Calculated properties

compound, case, method, remark, result
the reaction HCOOH* → HCO* + OH* on Ru(10-15) precovered with 8.9 O per nm², 1.35 nm² cell, r2SCAN+rVV10//rev-vdW-DF2, "the same calculation in rev-vdW-DF2 missed its lab check on clean surfaces' barriers; the layer rearranges into a higher form than its reference, and a lower one may exist; the barrier may be too high, as the path starts above the reactants' lowest state; the search may have missed a lower arrangement of the layer", reverse E_a relative to isolated adsorbed products 1.07 eV
formation of NiCl* and Cl* from NiCl2* on the Ni/Si-terminated NiSi(111) slab at an initial coverage of 2.6 Si* per nm², 1.16 nm² cell, RPBE//rev-vdW-DF2, -, "reverse E_a relative to isolated adsorbed products 1.03 eV; energy of the activated complex relative to the reactant in the gas phase -2.17 eV; transition-state energy relative to that on the clean surface, both referenced to the gas phase 0.59 eV"
surface reaction N2H4(ads) → 2 NH2(ads) on Mo(110) with CO preadsorbed at a coverage of 12.5 nm⁻², 1.12 nm² cell, RPBE//rev-vdW-DF2, -, "reverse E_a relative to isolated adsorbed products 2.27 eV; transition-state energy relative to that on the clean surface, both referenced to the gas phase 2.15 eV"